Computed values

compound  space group  case  functional  remark  result
wurtzite GaN  P63mc  interstitial W, net spin 2 μB at charge +2 and 1 μB at charge +1, in a metastable form at charge +1  HISS + one-dimensional multiphonon theory with HSE06 coupling  from an extrapolated curve; near or past the s-wave limit, so it only shows fast capture; such values missed their lab check badly, and real capture can be far faster  direct non-radiative multiphonon capture cross-section for electrons at room temperature, defect initially in charge state +2 1e-12 cm²
amorphous HfO2 surface bearing 6.7 OH groups per nm²  -  reaction [C2H3O2]* + Hf(OtBu)4 → OtBu* + [C2H3O2]Hf(OtBu)3* (Hf(OtBu)4 = tetrakis(tert-butoxo)hafnium) at a full inhibitor layer of acetic acid (bound by AcOH + OH* → C2H3O2* + H2O; 6.7 per nm²), less one molecule per cell,, 1.19 nm² slab cell, gas phase at 10 Pa  transition-state theory on HSE06-D3(BJ)//r2SCAN+rVV10  not checked against measurements; crowded by its periodic images; from a constrained structure, not a true saddle; one patch of a glass that a learned potential made; other bonds change too; the product can fall back, so it assumes a further step that takes 1 s; with estimated vibrations  log10(r_net / s⁻¹) per site at 150 °C, competing reactions neglected -17.0; log10(r_net / s⁻¹) per site at 250 °C, competing reactions neglected -14.8; log10(r_net / s⁻¹) per site at 350 °C, competing reactions neglected -13.9